Simulation summary

At the vdW-DF-C09 level, the cadmium mercury zinc selenide Cd3HgZn2Se6 [P1] (remark: doubtful: it includes the strain energy of another functional's geometry) shows a mixing enthalpy with respect to Imm2 Cd2ZnSe3 and Imm2 Hg2ZnSe3 of 0.615 meV/atom.
According to vdW-DF-C09, the cadmium mercury zinc selenide CdHgZnSe3 [Cc] (remark: doubtful: it includes the strain energy of another functional's geometry) has a mixing enthalpy with respect to Imm2 Cd2ZnSe3 and Imm2 Hg2ZnSe3 of 1.053 meV/atom.
At the GGA-PBEsol level, the cadmium mercury zinc selenide CdHg3Zn2Se6 [P1] shows a mixing enthalpy with respect to Imm2 Cd2ZnSe3 and Imm2 Hg2ZnSe3 of 1.029 meV/atom, a ν (Hill average) of 0.353, an aggregate compressional wave velocity VP of 3.388 km s⁻¹, a polycrystalline shear wave velocity of 1.615 km s⁻¹ and a Debye temperature from elastic constants of 181.7 K.